Si adatom on a C54 TiSi2(011) slab terminated by Si atoms, top atoms shifted to the lowest form found in the cut's own cell, with a the shortest axis and c the longest; RPBE (remark: not checked against measurements; its lowest form is Si vacancy plus 2 × Si adatom; this form of the face wouldn't be stable in equilibrium); effective formation energy at 300 °C relative to the stoichiometric bulk crystal: -0.39 eV
clean Rh(111), C atom (bonded to H, O and 2 C) of intact adsorbed iPrOH, coverage 1.01 per nm²; PBEsol ΔSCF on r²SCAN+rVV10 geometries; C 1s core-level binding energy (CLBE, Fermi-level reference, aligned to one measured peak): 286.04 eV